Calculated properties

Q: What does r2SCAN ΔSCF on r2SCAN+rVV10 geometries give for an N atom (bonded to 2 C and Hf; N-C 1.44 to 1.46 Å, N-Hf 2.04 Å) of intact adsorbed Hf(NMe2)4 on hydroxylated (-111) surface of monoclinic HfO2 (2.3 terminal OH/nm², 2.3 bridging OH/nm², 2.3 H2O/nm²) (adsorbed at an areal density of 0.76/nm²) (remark: not checked against measurements; at best metastable, as a reacted form is lower; a bond of the surface opens)?
A: The N 1s BE shift from N attached to 2 C and one Hf in TDMAHf vapor is -0.57 eV, the ΔBE_initial(N 1s) relative to N bound to 2 C and Hf in gas-phase TDMAHf is 0.47 eV and the core-hole screening contribution to the N 1s core-level shift with respect to N bound to 2 C and Hf in gas-phase TDMAH is -1.04 eV.

Q: What does PBEsol ΔSCF on r2SCAN+rVV10 geometries give for an N atom (in C4H12N2Sn; bonded to 2 C and Sn, and to Al of the surface) of reacted Sn(NMe2)4 (split into C4H12N2Sn (on Al and N), C2H6N (on Al and N) and C2H6N (on Al)) on bare AlN(10-10) surface (adsorbed at an areal density of 0.59/nm²) (remark: not checked against measurements; other products may be lower)?
A: The N 1s binding energy shift with respect to N bound to 2 C and one Sn in gas-phase TDMASn is -0.56 eV.

Task: estimate the PBEsol ΔSCF on r2SCAN+rVV10 geometries result for an N atom (in H3N2; bonded to H and N, and to 2 Pt of the surface) of the adsorbed product of the step N2H4 → NHNH2* + H* (N2H4 dissociates at a bond to H) on clean Pt(111) surface (adsorbed at an areal density of 0.94/nm²) (remark: not checked against measurements; the program warned about the relaxation's electronic state; the product may have lower forms).
Answer: vacuum-referenced N 1s binding-energy shift (work function of the adsorbate-free surface added) vs. gas-phase N2H4 (N bonded to 2 H and N) -0.48 eV

Task: estimate the r2SCAN ΔSCF on r2SCAN+rVV10 geometries result for an N atom (bonded to 2 C and Zr; one of 3 alike) of intact adsorbed Zr(NEtMe)4 on amorphous Al2O3 with 7.2 OH per nm² (coverage 0.45 per nm²) (remark: not checked against measurements; one small patch, and a learned potential made the glass; the surface is metastable, as it has a lower form; at best metastable, as a reacted form is lower; a bond of the surface opens).
Answer: N 1s core-electron binding energy shift ΔCEBE relative to N with 2 C and Zr as bonded neighbours in Zr(NEtMe)4 vapour 0.26 eV, initial-state part of the N 1s shift (relative to N bonded to 2 C and Zr in gaseous Zr(NEtMe)4) 0.86 eV and final-state (screening) part of the N 1s shift (relative to N bonded to 2 C and Zr in gaseous Zr(NEtMe)4) -0.60 eV

Task: estimate the PBEsol ΔSCF on HSE06 geometries result for an N atom (bonded to 3 Ga at 1.93 to 1.98 Å and 1 Ge at 1.99 Å; bonded to the added Ge; 1.4 Å into the GaN from the interface at the Ga face (0001) of GaN) at a Ga dangling bond (backed by three N) with Ge in place of the Ga (charge 0; 0.4 Å into the GaN from the interface at the Ga face (0001) of GaN) in a stack of SiO2 on the polar faces of GaN (remark: atoms' shifts narrowly missed their lab check; one small model of the interface).
Answer: N 1s core-level shift relative to the mean binding energy inside defect-free GaN -0.43 eV, initial-state contribution to the N 1s core-level shift relative to the mean line position inside defect-free GaN -0.37 eV and core-hole relaxation part of the N 1s chemical shift with respect to the mean line inside the defect-free GaN -0.06 eV

Q: What does PBEsol ΔSCF on r2SCAN geometries give for an N atom (bonded to 6 Ti at 1.97 to 2.46 Å; 2.1 Å from the defect's centre; 4.0 Å into the electrode from the electrode's other outer plane) at interstitial O (3.2 Å into the electrode from the electrode's outer plane) in a stack of TiN(001)/a-HfO2/TiN(001) stack (remark: atoms' shifts narrowly missed their lab check; one small model of the interface; the stack has a lower, rebuilt form)?
A: The N 1s CLS vs. the same atom with the defect absent is -0.72 eV, the initial-state term of ΔEB(N 1s) relative to the same atom in the defect-free model is -0.47 eV and the ΔEB^final(N 1s), screening term only, vs. the same atom without the defect is -0.25 eV.

Q: What does PBEsol ΔSCF on r2SCAN+rVV10 geometries give for an N atom (in a molecule with no bond to the surface; bonded to 2 C and Si) of intact adsorbed SiH3(NiPr2) on clean Ir(111) surface (adsorbed at an areal density of 0.98/nm²) (remark: not checked against measurements; at best metastable, as a reacted form is lower)?
A: The vacuum-referenced N 1s BE shift (adsorbate-free substrate's work function added) from the gas-phase SiH3(NiPr2) value for N with bonds to 2 C and Si is -0.67 eV.

Task: estimate the r2SCAN ΔSCF result for a pair made of substitutional Sc on the Ga site and an interstitial Li atom (Sc_Ga–Li_i) in wurtzite GaN (space group P63mc) (charge +1, atom: N with 1 Li at 1.90 Å, 3 Ga at 1.98 to 2.00 Å and 1 Sc at 2.08 Å, 1.9 Å from the defect) (remark: such values missed their lab check).
Answer: N 1s core-level shift (CLS) referenced to the ideal bulk crystal 0.19 eV, initial-state contribution to the N 1s core-level shift relative to the perfect crystal 0.15 eV and final-state relaxation contribution to the N 1s BE shift from the perfect-lattice value 0.04 eV

Q: What does r2SCAN ΔSCF on r2SCAN+rVV10 geometries give for an N atom (bonded to 2 C and Si, and to La of the surface; one of 2 alike) of intact adsorbed SiMe2(NMe2)2 on clean h-La2O3(0001) surface (adsorbed at an areal density of 0.83/nm²) (remark: not checked against measurements; a little less sure, as it converged slowly)?
A: The N 1s core-level shift with respect to N bound to 2 C and Si in gaseous bis(dimethylamino)dimethylsilane is -1.62 eV and the core-hole screening component of the N 1s XPS chemical shift (relative to N with 2 C and one Si as bonded neighbors in SiMe2(NMe2)2 vapor) is -1.40 eV.

Q: What does r2SCAN ΔSCF on HSE06 geometries give for an N atom (bonded to 3 Si at 1.71 to 1.83 Å; 3.1 Å from the defect's centre; 0.4 Å into the Si from the interface) at an N vacancy with added 2 F (charge +1; 0.2 Å into the Si from the interface) in a stack of Si3N4-covered Si(001) (remark: atoms' shifts narrowly missed their lab check; one small model of the interface; includes this model's interface dipole)?
A: The N 1s chemical shift from the average binding energy in the bulk-like region of the amorphous Si3N4 in the absence of the defect is 0.23 eV.

Q: What does HSE06 ΔSCF on r2SCAN+rVV10 geometries give for an N atom (in BClH3N2; bonded to H, B and N) of the adsorbed product of the step N-BCl2* + N2H4 → N-BCl(NHNH2)* + HCl (earlier: BCl3 binds at N-H and loses Cl as HCl) on β-Si3N4(0001) with 6.0 NH2 and 6.0 NH per nm² (coverage 0.67 per nm²) (remark: not checked against measurements; the product may have lower forms)?
A: The N 1s core-electron binding energy shift (ΔCEBE) relative to N bound to 2 H and N in an isolated N2H4 molecule is -2.54 eV.

Q: What does HSE06 ΔSCF on r2SCAN+rVV10 geometries give for an N atom (in C6H16N2Ti; bonded to 2 C and Ti; one of 2 alike) of the adsorbed product of the step O-H* + O-Ti(NEtMe)3* → (O)2Ti(NEtMe)2* + HNEtMe (earlier: Ti(NEtMe)4 binds at O-H and loses NEtMe as HNEtMe) on hydroxylated anatase TiO2(001), with 4.7 terminal OH per nm² (coverage 0.78 per nm²) (remark: not checked against measurements; the real surface's full reconstruction is left out; the product may have lower forms)?
A: The core-level N 1s binding-energy shift (relative to N bonded to 2 C and Ti in gaseous Ti(NEtMe)4) is 0.47 eV.

Q: What does r2SCAN ΔSCF on r2SCAN+rVV10 geometries give for an N atom (bonded to H and 2 Si, and to In of the surface) of intact adsorbed SiMe3(NHSiMe3) on bare InP(110) surface (adsorbed at an areal density of 0.68/nm²) (remark: not checked against measurements)?
A: The N 1s core-level shift with respect to N with H and 2 Si neighbors in free SiMe3(NHSiMe3) is 0.40 eV, the initial-state part of the N 1s shift (relative to N bonded to H and 2 Si in gaseous SiMe3(NHSiMe3)) is 2.34 eV and the final-state (screening) part of the N 1s shift (relative to N bonded to H and 2 Si in gaseous SiMe3(NHSiMe3)) is -1.94 eV.

Task: estimate the HSE06 ΔSCF on r2SCAN geometries result for a pair made of substitutional F on the O site and substitutional N on the O site (FO–NO) in ZrSiO4 (space group I41/amd) (charge 0, atom: N with 1 Si at 1.62 Å and 2 Zr at 2.08 to 2.14 Å, part of the defect) (remark: such values missed their lab check).
Answer: ΔEB(N 1s) relative to N_O (q = -1) 0.70 eV

Q: What does PBEsol ΔSCF on r2SCAN+rVV10 geometries give for an N atom (bonded to 2 C and Zr; one of 2 alike) of intact adsorbed ZrCp(NMe2)3 on Ru(0001) with one hcp-bound O atom per four top-layer Ru atoms (2×2 periodicity) (adsorbed at an areal density of 0.99/nm²) (remark: not checked against measurements; the hole is probably overscreened in this small cell)?
A: The core-level N 1s binding-energy shift (relative to N bonded to 2 C and Zr in gaseous ZrCp(NMe2)3, a mean over 3 such atoms, after adding the adsorbate-free surface's work function) is 0.11 eV.

Q: What does RPBE ΔSCF on r2SCAN+rVV10 geometries give for an N atom (bonded to 2 C and Si, and to Ta of the surface; one of 2 alike) of intact adsorbed SiH(NMe2)3 on bare, distorted (100) surface of cubic TaN (adsorbed at an areal density of 0.65/nm²) (remark: not checked against measurements; the thin slab distorts; the surface is metastable, as it has a lower form; the slab is probably too thin, so it may be 0.4 eV off; the hole is probably overscreened in this small cell)?
A: The ΔBE(N 1s) vs. N bonded to 2 C and Si in SiH(NMe2)3(g) (adsorbate-free surface work function added) is -1.01 eV.